Calculated properties

We ran DFT-r2SCAN on ordered Ga$_{0.25}$Al$_{0.75}$N [#115] (-2.4% equibiaxial strain in (110)) (remark: without LO-TO splitting) and found that its ω$_{max}$(Γ) is 852 1/cm.
We ran DFT-PBEsol on Zr$_{2}$Fe [#140] and found that its near-Fermi-level density of states (DOS, window half-width ≈ 0.2 eV) is 1.008 states/eV per atom.
We ran PBE+D3(BJ) on AlBNAs [#187] (+0.5% equibiaxial strain in (0001)) and found that its theoretical lowest direct bandgap is 0.849 eV.
When Ge3Si3N8 [R3] (+1% biaxial strain in the (10-10) plane) is calculated with DFT-PBEsol, the mean atomic volume is 10.6 Å3/atom.